DFT results

At the DFT (PBEsol) level, Pt2MnZr(100) (#119) (film thickness 7.8 Å) shows an average nearest-neighbour interatomic distance of 2.703 Å, a film thickness measured between the outermost atomic centers of 5.798 Å and a smallest interatomic separation of 2.695 Å.
At the r²SCAN+rVV10 level, the (110) surface of TaPt3Ni (C2/c) (8.5 Å film) shows an electron work function of 4.95 eV.
According to HSE06 hybrid DFT, AlInScY(110) (#216) (film thickness 10.0 Å) has a density of states within about 0.2 eV of the Fermi energy of 0.408 states/eV per atom.
At the r2SCAN meta-GGA level, Pt5Ge(110) (#12) (film thickness 8.9 Å) shows a specific surface energy of 1.53 J/m^2.
According to optB88-vdW, V4Rh (C2/m) (remark: doubtful: it includes the strain energy of another functional's geometry) has a formation energy of -0.23 eV atom⁻¹.
At the r2SCAN meta-GGA level, the neutral Lu_i defect in AlLu3O6 (#148) (supercell size: 40 atoms) shows a net spin magnetic moment per cell of 1 μB and a maximum site-projected spin moment of 0.123 μB.
According to HSE06+D3(BJ), Mg2AlGaTe2Se3 (C2/m) (remark: doubtful: it includes the strain energy of another functional's geometry) has an excess enthalpy over a mechanical mixture of P-3m1 Mg2Ga2Te2Se3 and P-3m1 Mg2Al2Te2Se3 of 0.221 meV atom⁻¹.
According to DFT (PBEsol), Ir2Ba2BGe2(010) (#12) (film thickness 6.4 Å) has a density of states within about 0.2 eV of the Fermi energy of 0.430 states/eV per atom.